We ran binary-encounter-Bethe (BEB) theory on Hartree-Fock orbitals with an ωB97M-V threshold on gaseous MoO2Br2 (name: dibromodioxomolybdenum) (remark: not checked against measurements; Hartree-Fock's electronic state may differ from DFT's) and found that its total electron-impact ionization cross section Q_ion(12 eV) is 0.0937 Å², its total electron-impact ionization cross section Q_ion(15 eV) is 1.28 Å², its total electron-impact ionization cross section Q_ion(20 eV) is 4.22 Å², its total electron-impact ionization cross section Q_ion(30 eV) is 8.39 Å², its total electron-impact ionization cross section Q_ion(50 eV) is 11.9 Å² and its total electron-impact ionization cross section Q_ion(70 eV) is 12.7 Å².
We ran binary-encounter-Bethe (BEB) theory on Hartree-Fock orbitals with an ωB97M-V threshold on gaseous RuOCl3 (name: trichlorooxoruthenium) (remark: not checked against measurements; Hartree-Fock's electronic state may differ from DFT's) and found that its total electron-impact ionization cross section Q_ion(12 eV) is 0.0968 Å², its total electron-impact ionization cross section Q_ion(15 eV) is 1.15 Å², its total electron-impact ionization cross section Q_ion(20 eV) is 4.18 Å², its total electron-impact ionization cross section Q_ion(30 eV) is 8.65 Å², its total electron-impact ionization cross section Q_ion(50 eV) is 12.6 Å² and its total electron-impact ionization cross section Q_ion(70 eV) is 13.6 Å².
We ran binary-encounter-Bethe (BEB) theory on Hartree-Fock orbitals with an ωB97M-V threshold on gaseous SiMe3(OCH2CF3) (name: trimethyl(2,2,2-trifluoroethoxy)silane) (remark: not checked against measurements) and found that its total electron-impact ionization cross section Q_ion(12 eV) is 0.226 Å², its total electron-impact ionization cross section Q_ion(15 eV) is 1.04 Å², its total electron-impact ionization cross section Q_ion(20 eV) is 4.36 Å², its total electron-impact ionization cross section Q_ion(30 eV) is 10.4 Å², its total electron-impact ionization cross section Q_ion(50 eV) is 16.4 Å² and its total electron-impact ionization cross section Q_ion(70 eV) is 18.3 Å².
We ran binary-encounter-Bethe (BEB) theory on Hartree-Fock orbitals with an ωB97M-V threshold on gaseous SiMe3(OAc) (name: (acetato)trimethylsilane) (remark: not checked against measurements) and found that its total electron-impact ionization cross section Q_ion(12 eV) is 0.463 Å², its total electron-impact ionization cross section Q_ion(15 eV) is 1.57 Å², its total electron-impact ionization cross section Q_ion(20 eV) is 5.47 Å², its total electron-impact ionization cross section Q_ion(30 eV) is 11.6 Å², its total electron-impact ionization cross section Q_ion(50 eV) is 17.1 Å² and its total electron-impact ionization cross section Q_ion(70 eV) is 18.5 Å².
When gaseous SiCl3(NCO) (name: trichloro(isocyanato)silane) is calculated with binary-encounter-Bethe (BEB) theory on Hartree-Fock orbitals with an ωB97M-V threshold (remark: not checked against measurements), the total electron-impact ionization cross section Q_ion(12 eV) is 0.0310 Å², the total electron-impact ionization cross section Q_ion(15 eV) is 0.936 Å², the total electron-impact ionization cross section Q_ion(20 eV) is 4.00 Å², the total electron-impact ionization cross section Q_ion(30 eV) is 8.90 Å², the total electron-impact ionization cross section Q_ion(50 eV) is 13.3 Å² and the total electron-impact ionization cross section Q_ion(70 eV) is 14.5 Å².
When gaseous SrF2 (name: strontium difluoride) is calculated with binary-encounter-Bethe (BEB) theory on Hartree-Fock orbitals with an ωB97M-V threshold (remark: not checked against measurements), the total electron-impact ionization cross section Q_ion(12 eV) is 0.0874 Å², the total electron-impact ionization cross section Q_ion(15 eV) is 0.678 Å², the total electron-impact ionization cross section Q_ion(20 eV) is 1.89 Å², the total electron-impact ionization cross section Q_ion(30 eV) is 3.52 Å², the total electron-impact ionization cross section Q_ion(50 eV) is 5.00 Å² and the total electron-impact ionization cross section Q_ion(70 eV) is 5.51 Å².
When gaseous ZnCl2(thf) (name: dichloro(tetrahydrofuran)zinc) is calculated with binary-encounter-Bethe (BEB) theory on Hartree-Fock orbitals with an ωB97M-V threshold (remark: not checked against measurements), the total electron-impact ionization cross section Q_ion(12 eV) is 0.362 Å², the total electron-impact ionization cross section Q_ion(15 eV) is 2.28 Å², the total electron-impact ionization cross section Q_ion(20 eV) is 6.32 Å², the total electron-impact ionization cross section Q_ion(30 eV) is 12.4 Å², the total electron-impact ionization cross section Q_ion(50 eV) is 17.9 Å² and the total electron-impact ionization cross section Q_ion(70 eV) is 19.3 Å².
We ran binary-encounter-Bethe (BEB) theory on Hartree-Fock orbitals with an ωB97M-V threshold on gaseous SnCl2(NH2)2 (name: diamidodichlorotin) (remark: not checked against measurements) and found that its total electron-impact ionization cross section Q_ion(12 eV) is 0.200 Å², its total electron-impact ionization cross section Q_ion(15 eV) is 1.62 Å², its total electron-impact ionization cross section Q_ion(20 eV) is 4.92 Å², its total electron-impact ionization cross section Q_ion(30 eV) is 9.54 Å², its total electron-impact ionization cross section Q_ion(50 eV) is 13.4 Å² and its total electron-impact ionization cross section Q_ion(70 eV) is 14.1 Å².
We ran binary-encounter-Bethe (BEB) theory on Hartree-Fock orbitals with an ωB97M-V threshold on gaseous SeOCl2 (name: dichlorooxoselenium) (remark: not checked against measurements) and found that its total electron-impact ionization cross section Q_ion(12 eV) is 0.0947 Å², its total electron-impact ionization cross section Q_ion(15 eV) is 0.888 Å², its total electron-impact ionization cross section Q_ion(20 eV) is 3.15 Å², its total electron-impact ionization cross section Q_ion(30 eV) is 6.51 Å², its total electron-impact ionization cross section Q_ion(50 eV) is 9.49 Å² and its total electron-impact ionization cross section Q_ion(70 eV) is 10.2 Å².
When gaseous RuO2H2 (name: dihydridodioxoruthenium) is calculated with binary-encounter-Bethe (BEB) theory on Hartree-Fock orbitals with an ωB97M-V threshold (remark: not checked against measurements; its ionization threshold is unsure; Hartree-Fock's electronic state may differ from DFT's), the total electron-impact ionization cross section Q_ion(12 eV) is 0.0506 Å², the total electron-impact ionization cross section Q_ion(15 eV) is 0.405 Å², the total electron-impact ionization cross section Q_ion(20 eV) is 1.75 Å², the total electron-impact ionization cross section Q_ion(30 eV) is 4.16 Å², the total electron-impact ionization cross section Q_ion(50 eV) is 6.38 Å² and the total electron-impact ionization cross section Q_ion(70 eV) is 7.11 Å².
When gaseous Ge(GeH3)Cl3 (name: trichloro(germyl)germane) is calculated with binary-encounter-Bethe (BEB) theory on Hartree-Fock orbitals with an ωB97M-V threshold (remark: not checked against measurements), the total electron-impact ionization cross section Q_ion(12 eV) is 0.216 Å², the total electron-impact ionization cross section Q_ion(15 eV) is 1.80 Å², the total electron-impact ionization cross section Q_ion(20 eV) is 5.98 Å², the total electron-impact ionization cross section Q_ion(30 eV) is 11.5 Å², the total electron-impact ionization cross section Q_ion(50 eV) is 15.6 Å² and the total electron-impact ionization cross section Q_ion(70 eV) is 16.1 Å².
We ran binary-encounter-Bethe (BEB) theory on Hartree-Fock orbitals with an ωB97M-V threshold on gaseous InHFCl (name: chlorofluorohydridoindium) (remark: not checked against measurements) and found that its total electron-impact ionization cross section Q_ion(12 eV) is 0.0312 Å², its total electron-impact ionization cross section Q_ion(15 eV) is 0.721 Å², its total electron-impact ionization cross section Q_ion(20 eV) is 2.41 Å², its total electron-impact ionization cross section Q_ion(30 eV) is 4.76 Å², its total electron-impact ionization cross section Q_ion(50 eV) is 7.06 Å² and its total electron-impact ionization cross section Q_ion(70 eV) is 7.76 Å².